{"formula": "Ge dangling bond bonded to two Si atoms and one Ge atom near the interface between SiO₂ and fully relaxed Si₀.₅Ge₀.₅(001)", "case": "0.9 Å into the Si0.5Ge0.5 from interface 1, total charge 0, reaction: Ge-H + H′2 → Ge-H′ + HH′", "xc": "HISS", "remark": "one path at one site in one model; HSE06 and r2SCAN have different tops; the same calculation in HSE06 missed its lab check", "energy of the transition state relative to the neutral passivated site alone and H2 in the gas [eV]": 3.07}